Calculations on Li1 O8 P3 (No. 12) (in the LiAs3O8 lattice) with r2SCAN yield an average distance from each atom to its closest neighbor of 1.599 Å and an average P-site bond length (first coordination sphere) of 1.651 Å.
With r2SCAN, we obtain for Ba3 Bi2 P4 (No. 15) (in the Ba3In2P4 lattice) an average distance from each atom to its closest neighbor of 2.682 Å and a mean distance d_avg of the 4 nearest atoms from the Bi site of 2.904 Å.
Calculations on Hf6MoCu (Pmmm) (on the lattice of Ti6MoCu) with r2SCAN yield an average distance from each atom to its closest neighbor of 2.712 Å and an average Hf-site bond length (first coordination sphere) of 2.925 Å.
With PBEsol, we obtain for TaMnNi2 (I4/mmm) (on the lattice of TaMnPt2) an average distance from each atom to its closest neighbor of 2.730 Å and a mean distance d_avg of the 12 nearest atoms from the Ni site of 2.750 Å.
Calculations on Ni1 Pd5 (No. 12) (in the PtPd5 lattice) with r2SCAN yield an average distance from each atom to its closest neighbor of 2.746 Å and a mean distance d_avg of the 12 nearest atoms from the Ni site of 2.765 Å.
With r2SCAN, we obtain for Sn4GeSiC2 (Pm) (+4.5% uniaxial strain along [100], other dimensions held) an average distance from each atom to its closest neighbor of 2.165 Å, a shortest bond length from Sn to its first coordination sphere of 2.331 Å and a d_max from Sn to its first coordination shell of 2.981 Å.
With r2SCAN, we obtain for Al1 Co1 Ru1 V1 (No. 99) (in the VRuCoGa lattice) an average distance from each atom to its closest neighbor of 2.521 Å and a mean distance d_avg of the 14 nearest atoms from the Al site of 2.725 Å.
Calculations on O9 Pb3 Ta1 Ti2 (No. 164) (in the Ba3TaTi2O9 lattice) with r2SCAN yield an average distance from each atom to its closest neighbor of 2.160 Å and a mean distance d_avg of the 12 nearest atoms from the Pb site of 2.859 Å.
Calculations on Ta2Ti3Si4 (P21/c) (on the lattice of Zr2Ti3Si4) with r2SCAN yield an average distance from each atom to its closest neighbor of 2.559 Å and a mean distance d_avg of the 7 nearest atoms from the Ta site of 2.814 Å.
Calculations on wurtzite-derived BeSiN2 (uniaxial strain ∥ [010]: -2.4%, transverse dimensions constant) with PBEsol yield an average distance from each atom to its closest neighbor of 1.732 Å, a shortest bond length from N to its first coordination sphere of 1.730 Å and a d_max from N to its first coordination shell of 1.765 Å.
With HSE06, we obtain for B1 Cu1 Hg1 Se4 Zn1 (No. 82) (uniaxial strain ∥ [100]: +1%, transverse dimensions constant) an average distance from each atom to its closest neighbor of 2.251 Å, a shortest bond length from Se to its first coordination sphere of 2.079 Å and a d_max from Se to its first coordination shell of 2.079 Å.
With r2SCAN, we obtain for a 2D sheet of ordered CuBr0.5I0.5 an average distance from each atom to its closest neighbor of 2.508 Å, a height difference Δz between the highest and lowest atoms of 3.686 Å, a length of lattice vector a of 4.037 Å and a mean distance d_avg of the 7 nearest atoms from the Cu site of 2.629 Å.
With r2SCAN, we obtain for CoCuAl (I4mm) (+1.5% uniaxial strain along [100], other dimensions held) an average distance from each atom to its closest neighbor of 2.444 Å, a shortest bond length from Cu to its first coordination sphere of 2.497 Å and a d_max from Cu to its first coordination shell of 2.882 Å.
Calculations on In4 Sb2 Se9 (No. 8) (in the Bi4Sb2Se9 lattice) with r²SCAN+D3(BJ) yield an average distance from each atom to its closest neighbor of 2.713 Å and a mean distance d_avg of the 6 nearest atoms from the In site of 2.841 Å.
With r²SCAN+rVV10, we obtain for B4 In1 P3 Sb2 (No. 160) (in the InB4P3As2 lattice) an average distance from each atom to its closest neighbor of 2.068 Å and an average Sb-site bond length (first coordination sphere) of 2.141 Å.
With PBEsol, we obtain for Cd3SeTe2 (I-4m2) (on the lattice of Hg3SeTe2) an average distance from each atom to its closest neighbor of 2.749 Å and a mean distance d_avg of the 4 nearest atoms from the Cd site of 2.771 Å.
With r2SCAN, we obtain for H8 Pb1 Sr2 (No. 12) (in the Sr2SnH8 lattice) an average distance from each atom to its closest neighbor of 2.100 Å and a mean distance d_avg of the 6 nearest atoms from the Pb site of 1.939 Å.
Calculations on Co2 Pt1 (No. 12) (↑↓↑↓ spin order) with PBEsol yield an average distance from each atom to its closest neighbor of 2.468 Å.
With HSE06, we obtain for ordered Mg0.5Cd0.5Se (No. 115) (in the MgCdS2 lattice) an average distance from each atom to its closest neighbor of 2.487 Å and a mean distance d_avg of the 4 nearest atoms from the Se site of 2.500 Å.
Calculations on 36H-SiC (No. 156) (uniaxial strain ∥ [0001]: +4.5%, transverse dimensions constant) with HSE06 yield an average distance from each atom to its closest neighbor of 1.896 Å, a shortest bond length from Si to its first coordination sphere of 1.896 Å and a d_max from Si to its first coordination shell of 1.961 Å.
With r2SCAN, we obtain for Al3 As5 B1 In1 (No. 160) (+0.75% shear, axes [11-20] and [1-100]) an average distance from each atom to its closest neighbor of 2.366 Å, a shortest bond length from As to its first coordination sphere of 2.078 Å and a d_max from As to its first coordination shell of 2.617 Å.
Calculations on Ag1 Cu3 S2 (No. 166) (in the NaCu3S2 lattice) with r2SCAN yield an average distance from each atom to its closest neighbor of 2.402 Å and a mean distance d_avg of the 8 nearest atoms from the Ag site of 2.904 Å.
With PBEsol, we obtain for Fe1 Si2 Ti1 (No. 225) (in the MnFeSi2 lattice) an average distance from each atom to its closest neighbor of 2.380 Å and a mean distance d_avg of the 8 nearest atoms from the Ti site of 2.380 Å.
Calculations on PbTe (Fm-3m) (on the lattice of InTe) with PBEsol yield an average distance from each atom to its closest neighbor of 3.080 Å and a mean distance d_avg of the 6 nearest atoms from the Pb site of 3.080 Å.
With r2SCAN, we obtain for Sn4GeSi3 (Cm) (+1.6% biaxial strain in the (001) plane, other dimensions held) an average distance from each atom to its closest neighbor of 2.525 Å, a shortest bond length from Si to its first coordination sphere of 2.384 Å and a d_max from Si to its first coordination shell of 2.713 Å.
Calculations on Ga1 O3 Sc1 (No. 63) (in the GaAlO3 lattice) with PBEsol yield an average distance from each atom to its closest neighbor of 1.954 Å and a mean distance d_avg of the 6 nearest atoms from the Sc site of 2.097 Å.
Calculations on Co1 Ga1 Ge1 (No. 62) (-2.25% biaxial strain in (001), no Poisson relaxation) with r2SCAN yield an average distance from each atom to its closest neighbor of 2.341 Å, a shortest bond length from Co to its first coordination sphere of 2.326 Å and a d_max from Co to its first coordination shell of 2.619 Å.
Calculations on SiMnSe4 (C2/m) (+1% biaxial strain in the (100) plane, other dimensions held) with rVV10 yield an average distance from each atom to its closest neighbor of 2.509 Å, a shortest bond length from Se to its first coordination sphere of 2.508 Å and a d_max from Se to its first coordination shell of 2.522 Å.
With r2SCAN, we obtain for HfWO5 (Pm) (+2% biaxial strain in the (001) plane, other dimensions held) an average distance from each atom to its closest neighbor of 1.903 Å, a shortest bond length from Hf to its first coordination sphere of 1.960 Å and a d_max from Hf to its first coordination shell of 2.237 Å.
Calculations on Ta2 Te3 (No. 12) (+1% biaxial strain in (001), no Poisson relaxation) with r²SCAN+D3(BJ) yield an average distance from each atom to its closest neighbor of 2.802 Å, a shortest bond length from Te to its first coordination sphere of 2.773 Å and a d_max from Te to its first coordination shell of 2.898 Å.
With PBEsol, we obtain for Ag2 Co1 Sc3 (No. 123) (in the Sc3CoCu2 lattice) an average distance from each atom to its closest neighbor of 2.718 Å and a mean distance d_avg of the 8 nearest atoms from the Ag site of 2.805 Å.
With r²SCAN+D3(BJ), we obtain for C7H9NO2Se (P1) (on the lattice of C7H9NO2S) an average distance from each atom to its closest neighbor of 1.187 Å and a mean distance d_avg of the 4 nearest atoms from the Se site of 1.734 Å.